BaCdGa3 [I-4m2] / AM05 / formation enthalpy: -0.41 eV per atom
MgCd3SeTe3 [Pmm2] / SCAN (remark: doubtful: it includes the strain energy of another functional's geometry) / formation enthalpy: -0.68 eV per atom
ScAu5Si [P4/mmm] / MACE-MPA-0 (machine-learned potential) / formation enthalpy: -0.33 eV per atom
BaPbZr2O6 [Imm2] / rSCAN (remark: doubtful: it includes the strain energy of another functional's geometry) / formation enthalpy: -3.21 eV per atom